Simulation summary

With PBEsol, we obtain for the (100) surface of La3Ni2Ge2 (Pbcm) (no spin) a surface energy of 0.94 J/m².